We ran PBEsol on HSE06 geometries on an Ag-for-In substitution (AgIn) in cubic In₂O₃ (charge +1, spin 1/2, on the In site with 6 O at a mean 2.18 Å, about Ci symmetry, nucleus: In with 6 O at 2.13 to 2.28 Å, 3.37 Å from the atom with the most spin, mean of 2 alike) and found that its ¹¹⁵In nuclear quadrupole coupling constant is 165 MHz and its spin density integrated over the atom's Voronoi cell is -0.002 electrons.